Calculated properties

| formula | symmetry | case | method | result |
|---|---|---|---|---|
| BiCsSb | No. 12 | temperature: 600, bands: hse06, carriers: holes, doping: 19 | strained cells' levels (r2SCAN, without spin-orbit coupling) | hole deformation potential 0.6 eV |
| K3O | R-3c | spin-orbit: if heavy | DFT (r2SCAN) | phonon-limited resistivity at 300 K along the most conductive direction (r2SCAN, with any spin-orbit correction) 20.33 micro-ohm cm; maximum-to-minimum directional resistivity ratio from r2SCAN with any spin-orbit coupling correction 2.35; phonon-limited electrical resistivity at 77 K from the Ziman formula 5.62 micro-ohm cm; relative increase in electron-phonon resistivity with temperature at 300 K in r²SCAN (spin-orbit correction included, if any) 0.363 % per K; τ_Drude (300 K, r2SCAN, SOC-corrected where applicable) 35.3 fs; Drude plasma energy at the r2SCAN level, with any correction for the spin-orbit interaction 2.05 eV |
| Al2GaMoNb4 | No. 140 | - | DFT (r2SCAN) | cell volume per atom 17 Å^3/atom |
| In2GeS | Pna21 | temperature: 900, bands: hse06, carriers: holes, doping: 19 | AMSET without the carriers' screening of phonons (r2SCAN's bands fitted to HSE06's, with spin-orbit coupling) | Seebeck coefficient calculated with AMSET at 900 K and a hole concentration of 10¹⁹ cm⁻³ 418 μV K⁻¹; maximum p-type power factor at 900 K from AMSET 7.9 μW/(cm K²); peak thermoelectric power factor (PF) for holes along the most favorable axis calculated with AMSET at 900 K 10.3 μW/(cm K²); AMSET peak σS² along the most favorable axis divided by σS² along the least favorable axis at equal p-type doping and 900 K 2.3; ZT_max (p-type, T = 900 K, κph assumed) 0.56 |
| vanadium dioxyfluoride (VO2F) | No. 9 | (11-2)-oriented surface | DFT (r2SCAN) | E_surf 0.1 J m⁻² |
| Ag4Cd7La | No. 88 | element: La | a learned potential, harmonic, on a structure that the potential relaxed and DFT didn't | minimum optical mode frequency at Γ from a machine-learning force field (MLFF, imaginary modes negative) 33 cm^-1; highest zone-centre mode wavenumber from an ML force field neglecting LO/TO splitting 174 cm^-1; phonon ω_min over cell-doubling q (ML potential, < 0 if imaginary) 14 cm^-1; wavenumber of the largest imaginary mode from a machine-learned force field (written as negative, 0 if absent) 0 cm^-1; MLIP maximum phonon frequency 178 cm^-1; mean phonon frequency ⟨ω⟩ (MLIP) 99 cm^-1 |
| defect chalcopyrite zinc gallium telluride | No. 82 | (103)-oriented surface | r2SCAN+rVV10 | E_surf 0.5 J m⁻² |
| Al2HfSc3Tc2 | No. 224 | (310)-oriented surface | DFT (r2SCAN) | E_surf 2.0 J m⁻² |